compound & space group & system & theory & mean outward displacement of first-shell atoms from the defect site [Å] & maximum displacement of a host atom from its unrelaxed position [Å] \\
\hline
wurtzite aluminum nitride & P6$_{3}$mc & neutral aluminum-on-nitrogen antisite defect, 36-atom simulation cell & DFT-PBE & 0.383 & 0.745 \\
rhombohedral LAO & - & neutral lanthanum-site vacancy, 40-atom simulation cell & DFT-PBE & 0.090 & 0.253 \\
HfN$_{2}$Nb & P$\bar{3}$m1 & neutral niobium-site vacancy, 32-atom simulation cell & DFT (LDA) & 0.073 & 0.087 \\
Al$_{3}$As$_{2}$Sb & P3m1 & neutral aluminum-site vacancy (site 3 of 6), 48-atom simulation cell & DFT-PBEsol & -0.249 & 0.653 \\
Ti3TaAl8 & Cm & neutral Al vacancy (site 1 of 5), 24-atom cell & DFT-PBEsol & -0.024 & 0.093 \\
cubic STO & - & neutral titanium-site vacancy, 40-atom simulation cell & DFT-PBE & 0.093 & 0.125 \\
NiP$_{2}$O$_{6}$ (nickel metaphosphate) & C2/c & neutral nickel-site vacancy (site 2 of 2), 36-atom simulation cell & DFT-r2SCAN & 0.236 & 0.560 \\
C$_{6}$Si$_{5}$Ta & P3m1 & neutral silicon-site vacancy (site 2 of 5), 48-atom simulation cell & DFT-PBE & 0.215 & 0.232 \\
Pt2GeSi & Pmma & neutral Ge vacancy, 32-atom cell & DFT-PBEsol & -0.025 & 0.155 \\
Al$_{6}$As$_{5}$P & P3m1 & neutral arsenic-site vacancy (site 1 of 5), 36-atom simulation cell & DFT (LDA) & -0.301 & 0.450 \\
S$_{2}$Te$_{2}$TiW & P$\bar{6}$m2 & neutral tungsten-site vacancy, 24-atom simulation cell & PBE+D3(BJ) & 0.035 & 0.092 \\
AlAsBN & P1 & neutral aluminum-site vacancy, 36-atom simulation cell & DFT-PBEsol & 0.081 & 1.372 \\
CuPt-ordered In$_{0.5}$Ga$_{0.5}$As & R3m & neutral indium-site vacancy, 28-atom simulation cell & DFT-PBEsol & -0.432 & 0.511 \\
ordered Sn$_{0.25}$Si$_{0.75}$ & R3m & neutral silicon-site vacancy (next to 3 Si and 1 Sn), 28-atom simulation cell & DFT-PBEsol & -0.456 & 2.056 \\
ordered In$_{0.4}$Al$_{0.6}$As & Cm & neutral arsenic-site vacancy (site 4 of 5), 30-atom simulation cell & DFT-r2SCAN & -0.259 & 0.485 \\
Pb2SeTe & R-3m & neutral Se vacancy, 32-atom cell & DFT-PBE & -0.062 & 0.088 \\
ordered Mg$_{0.5}$Cd$_{0.25}$Zn$_{0.25}$O & P3m1 & neutral magnesium-site vacancy (site 2 of 2), 32-atom simulation cell & DFT-PBEsol & 0.206 & 0.264 \\
CNNbTi & R3m & neutral nitrogen-site vacancy, 28-atom simulation cell & DFT-r2SCAN & 0.068 & 0.096 \\
Bi2O2S & I4/mmm & neutral S-on-Bi antisite, 25-atom cell & DFT-PBEsol & -0.216 & 0.635 \\
Ba$_{2}$OS & R$\bar{3}$m & neutral barium-site vacancy, 28-atom simulation cell & DFT-PBEsol & 0.299 & 0.436 \\
NbWS2Se2 & P-6m2 & neutral S vacancy, 24-atom cell & r2SCAN+D3(BJ) & 0.158 & 0.397 \\
COSSi$_{2}$ & Cc & neutral oxygen-site vacancy, 30-atom simulation cell & DFT-PBEsol & -0.235 & 0.292 \\
Pb$_{4}$Se$_{5}$Sn & C2/m & neutral tin-on-selenium antisite defect (site 2 of 3), 30-atom simulation cell & DFT-PBEsol & 0.013 & 0.051 \\
delafossite CuLaO$_{2}$ & R$\bar{3}$m & neutral lanthanum-site vacancy, 32-atom simulation cell & DFT-PBEsol & 0.320 & 0.320 \\
GdNaO$_{2}$ & I4$_{1}$/amd & neutral gadolinium-site vacancy, 32-atom simulation cell & DFT-PBE & 0.243 & 0.362 \\
Al$_{2}$AsInP$_{2}$ & P3m1 & neutral phosphorus-site vacancy (next to 3 Al and 1 In), 24-atom simulation cell & DFT-PBEsol & -0.145 & 0.780 \\
In2GaAlAs4 & R3m & neutral Al-on-As antisite (next to 1 Ga and 3 In), 32-atom cell & DFT-PBEsol & 0.030 & 0.090 \\
ordered W$_{0.5}$Mo$_{0.5}$Si$_{2}$ & Cmme & neutral tungsten-site vacancy, 36-atom simulation cell & DFT-PBEsol & -0.043 & 0.080 \\
C54 TiSi2 & Fddd & neutral Si vacancy, 36-atom cell & DFT-PBEsol & -0.024 & 0.103 \\
Cd6S5Se & P3m1 & neutral Se-on-S antisite (site 5 of 5), 36-atom cell & DFT-r2SCAN & 0.087 & 0.108 \\
Li2TaSbO6 & R3 & neutral Sb vacancy, 40-atom cell & DFT-PBEsol & 0.239 & 0.666 \\
Al$_{2}$Ga$_{3}$N$_{6}$Sc & P3m1 & neutral aluminum-site vacancy (site 2 of 2), 36-atom simulation cell & DFT (LDA) & 0.275 & 0.329 \\